[optB88-vdW//rev-vdW-DF2] *AlH(CH₃)₂ → *AlH(CH₃) + *CH₃ on the Al-terminated (100) facet of NiAl (remark: this method puts whole depositions too far uphill): reaction energy at infinite separation of the adsorbed species = -0.71 eV
[rev-vdW-DF2] the reaction H2* → 2 H* on Al-terminated θ-CuAl2(001) precovered with 4.8 N(CH3)2 per nm², 1.46 nm² cell (remark: not checked against measurements; the surface itself rearranges; the search may have missed a lower arrangement of the layer): reaction energy at infinite separation of the adsorbed species = 0.02 eV